First-principles data

With RPBE, we obtain for F diffusing along a symmetric Σ5 (210)[001] tilt boundary in BCC tungsten (remark: the same calculation in r2SCAN missed its lab check) a migration barrier of the interstitial F (along [001]) of 0.54 eV and a migration barrier of the interstitial F (along [1-20]) of 2.00 eV.